We ran MGGAC on InAl2PBi2 (P3m1, trigonal) (in the InAl2PSb2 lattice) and found that its calculated band gap Eg is 0.00 eV.
We ran vdW-DF-cx on PdPtAgGa (I4/mmm, tetragonal) and found that its D(E) averaged from about 0.2 eV below to about 0.2 eV above EF is 0.272 states/eV per atom.
When Sn2GeSi2C (Cm, monoclinic) is calculated with GGA-PBEsol, the frequency of the highest optical mode at Γ in the computed cell is 783.3 cm-1 and the energy relative to the composition-weighted average of Ge3Si2C and Sn3Si2C in their Imm2 forms is 84.23 meV/atom.
When CuTlGeS4 (I-4, tetragonal) (in the CuInGeS4 lattice) is calculated with r²SCAN (remark: doubtful), the total (electronic + ionic) dielectric constant is 13.3.